With optB88-vdW//rev-vdW-DF2, we obtain for the elementary step CH$_{2}$C(O)CHC(CH)O* + O* → CH$_{2}$C(O)CHC(C)O* + OH* on Mo(321) (remark: not checked against measurements) a ΔE$_{rxn}$ (species adsorbed separately) of 0.13 eV.
With RPBE//rev-vdW-DF2, we obtain for the reaction Cu(Cp)* + H* → Cu* + CpH* on Cu(111) (remark: this method puts whole depositions too far uphill) a ΔE$_{rxn}$ (species adsorbed separately) of 1.02 eV.